First-principles data

According to r2SCAN+rVV10, C5H4MnN2O5 in P21 has a net magnetic moment μ of 0.0 μB per atom.
According to r2SCAN meta-GGA, Sc4Mg5Ag in P4/mmm has a net magnetic moment μ of 0.0 μB per atom.
According to r2SCAN+rVV10, RbScPuCl6 in P-31c has a net magnetic moment μ of 0.7 μB per atom.
At the r2SCAN meta-GGA level, Zr3Co2Ge3 in Cmcm shows a net magnetic moment μ of 0.0 μB per atom.
According to r2SCAN+U, Ca2CoTeO6 in P21/c has a net magnetic moment μ of 0.0 μB per atom.
At the r2SCAN meta-GGA level, Na2Ba6Ru2V2O17 in P63/mmc shows a net magnetic moment μ of 0.0 μB per atom.
At the r2SCAN meta-GGA level, Sr6Ca7 in R-3m shows a net magnetic moment μ of 0.0 μB per atom.
According to r2SCAN+rVV10, Tl4Y3PuTe8 in R-3m has a net magnetic moment μ of 0.0 μB per atom.